With MACE-MPA-0 (machine-learned potential), we obtain for AsGaO2S [P4mm] an E_form of -1.05 eV atom⁻¹.

With GGA-PBEsol, we obtain for Ca3Au2Cd2Sb4 [P-3m1] an E_form of -0.65 eV atom⁻¹.

With r²SCAN, we obtain for WPt5Pd2 [Fmmm] (remark: doubtful: it includes the strain energy of another functional's geometry) an E_form of -0.18 eV atom⁻¹.

Calculations on CaScPb6 [P4/mmm] with HSE (remark: doubtful: it includes the strain energy of another functional's geometry) yield an E_form of -0.27 eV atom⁻¹.